rev-vdW-DF2 predicts that CF₃C(O)O/Rh(211) has a shortest adsorbate-to-substrate O–Rh bond distance of 2.08 angstrom, an O–C bond length in the adsorbate of 1.26 angstrom, a d_C–C of the adsorbed species of 1.55 angstrom and a length of the longest C-F bond within the adsorbed species of 1.36 angstrom.